fluorinated bixbyite In2O3(111) with a surface F density of 10.1 × 10¹⁴ cm⁻², surface In atom (bonded to 4 F and 2 O; 1.3 Å below the surface's top heavy atom) / PBEsol ΔSCF on r²SCAN+rVV10 geometries (remark: its lab check passed, but had no case like this; one of several forms of this termination; its calibration, in a metal, may not carry over) / In 3d5/2 photoelectron peak position on a vacuum-referenced binding-energy scale calibrated with one experimental line: 451.46 eV
bare amorphous InGaZnO4 substrate / HSE06 ΔSCF on r²SCAN+rVV10 geometries (remark: its lab check passed, but had no case like this; one small patch, and a learned potential made the glass; its calibration, in a metal, may not carry over) / vacuum-referenced In 3d5/2 XPS binding energy of the interior component at a depth of roughly 5 Å (calibrated to a single measured peak): 450.50 eV / vacuum-referenced Ga 2p3/2 XPS binding energy of the interior component at a depth of roughly 5 Å (calibrated to a single measured peak): 1123.15 eV / vacuum-referenced Zn 2p3/2 XPS binding energy of the interior component at a depth of roughly 5 Å (calibrated to a single measured peak): 1027.30 eV
bare Si(100) p(2×2) surface with tilted dimers, In atom (bonded to 2 Si of the surface) of reacted InCl3 (split into In (on Si) and 3 × Cl (on Si)), surface concentration Γ = 0.85 nm⁻² / HSE06 ΔSCF on r²SCAN+rVV10 geometries (remark: its lab check passed, but had no case like this; its calibration, in a metal, may not carry over; other products may be lower; less sure, as electrons probably drifted into a level that the hole pulls down) / In 3d5/2 core-level binding energy (CLBE, from the surface's pre-adsorption vacuum level, aligned to one measured peak): 449.93 eV
bare InP(110), surface In atom (bonded to 3 P, and to N of the adsorbate; 0.1 Å below the adsorbate-free surface's top heavy atom) beside the adsorbed product of the step SiMe3(NMe2) → SiMe3* + NMe2*, coverage 0.68 per nm² / r²SCAN ΔSCF on r²SCAN+rVV10 geometries (remark: its lab check passed, but had no case like this; its calibration, in a metal, may not carry over; the product may have lower forms) / In 3d5/2 core-level binding energy (CLBE, from the surface's pre-adsorption vacuum level, aligned to one measured peak): 448.79 eV